| crystal | case | functional | remark | result |
|---|---|---|---|---|
| the gas-phase dissociative ionization e⁻ + ZrMeF2 → ZrF2 + CH3⁺ + 2 e⁻ | - | PBE0-D3(BJ)//ωB97X-D3(BJ) | not checked against measurements; a ground state's spin is unsure | E_th (thermochemical, 0 K) 13.14 eV |
| isolated system of one neutral nickel atom and one neutral lutetium atom | spin treatment: unrestricted, state: lowest found | scalar-relativistic ωB97M-V | unlike r2SCAN's | net unpaired electron count at an internuclear distance of 0.4 Å 3; net unpaired electron count at an internuclear distance of 0.8 Å 1 |